Computed values

a slab model of the orthorhombic Pca21 Hf0.5Zr0.5O2 (100) surface (free-standing, 6 cation layers) (polar axis c, Hf and Zr in alternate planes, 1×2 cell, bare, doped with 1 Y for Hf and 1 interstitial H per 51 Å² cell, dopants in the middle layers) was studied in r2SCAN on r2SCAN+rVV10 geometries (remark: not checked against measurements; the doped film is only metastable), where its Y substitution energy, bixbyite Y2O3 and H2O in, monoclinic HfO2 out equals 0.262 eV per Y.